First-principles data

Within DFT (r2SCAN), NaCaB4C4 (I422, no. 97) is found to have a compression modulus of 120 GPa.
Within DFT (r2SCAN), KNa2PO4 (Pmn21, no. 31) is found to have a compression modulus of 49 GPa.
SnSi10N14 (P21/m, no. 11) was studied in DFT (r2SCAN), where its compression modulus equals 145 GPa.
KSrNi2H6 (Fm-3m) was studied in DFT (r2SCAN), where its compression modulus equals 74 GPa.